Simulation summary

[r²SCAN] CaNi₂Ga₂B (P4/mmm): nickel 3d occupation number per atom = 8.8, Ni 3d-band center vs. EF (occupied states) = -2.54 eV, gallium 4s occupation number per atom = 1.3, Ga 4s-band center vs. EF (occupied states) = -6.89 eV, gallium 4p occupation number per atom = 2.5, Ga 4p-band center vs. EF (occupied states) = -3.18 eV
[r²SCAN] Fe₂CrAl (P4mm): iron 3d occupation number per atom = 6.8, Fe 3d-band center vs. EF (occupied states) = -2.88 eV, chromium 3d occupation number per atom = 5.2, Cr 3d-band center vs. EF (occupied states) = -2.28 eV, aluminum 3p occupation number per atom = 2.6, Al 3p-band center vs. EF (occupied states) = -3.81 eV
[r²SCAN] Sr₃CaZn₄ (P4/mmm): zinc 3d occupation number per atom = 10, Zn 3d-band center vs. EF (occupied states) = -7.18 eV
[r2SCAN+rVV10] ZnSb₂O₃Br₂ (P1̄): oxygen 2p occupation number per atom = 5.1, mean energy of the filled oxygen 2p states measured from the valence band edge = -3.59 eV, bromine 4p occupation number per atom = 5.5, mean energy of the filled bromine 4p states measured from the valence band edge = -1.51 eV
[r2SCAN+rVV10] BiScSe (P4/nmm): selenium 4p occupation number per atom = 4.7, Se 4p-band center vs. EF (occupied states) = -4.62 eV
[r²SCAN] LiBaLaTeO₆ (F4̄3m): barium 5p occupation number per atom = 5.9, mean energy of the filled barium 5p states measured from the valence band edge = -9.80 eV, lanthanum 5d occupation number per atom = 1.1, mean energy of the filled lanthanum 5d states measured from the valence band edge = -2.30 eV, lanthanum 4f occupation number per atom = 0.2, mean energy of the filled lanthanum 4f states measured from the valence band edge = -1.43 eV
[r²SCAN] Y₄AuAl₁₂ (Im3̄m): yttrium 4d occupation number per atom = 2.5, Y 4d-band center vs. EF (occupied states) = -2.53 eV, gold 5d occupation number per atom = 9.5, Au 5d-band center vs. EF (occupied states) = -6.28 eV, aluminum 3p occupation number per atom = 2.1, Al 3p-band center vs. EF (occupied states) = -3.52 eV
[r²SCAN] LaPd₂Bi (P6₃/mmc): lanthanum 5d occupation number per atom = 2.0, La 5d-band center vs. EF (occupied states) = -2.47 eV, lanthanum 4f occupation number per atom = 0.2, La 4f-band center vs. EF (occupied states) = -2.10 eV, palladium 4d occupation number per atom = 9.3, Pd 4d-band center vs. EF (occupied states) = -2.91 eV